| Formula | Case | Theory | Remark | Core-level W 4f7/2 binding energy (from the Fermi level, calibrated to one measured line) [eV] | Core-level W 4f7/2 binding-energy shift (relative to the substrate's own line) [eV] |
|---|---|---|---|---|---|
| bare W(110) | surface W atom (bonded to H and 10 W, and to Si of the adsorbate; level with the adsorbate-free surface's top heavy atom; one of 2 alike) beside intact adsorbed SiH2I2, coverage 0.88 per nm² | PBEsol ΔSCF on r2SCAN+rVV10 geometries | its lab check passed, but had no case like this; at best metastable, as a reacted form is lower | 31.06 | -0.33 |